Computed values

hybrid DFT (HSE06) run on PdCl2 (palladium(II) chloride) [Pnnm] finished: calculated VBM–CBM gap = 2.71 eV
DFT (r2SCAN) run on LiBaLaMoO6(0001) slab [R3] (remark: may be polar) finished: surface energy per unit area = 0.75 J/m^2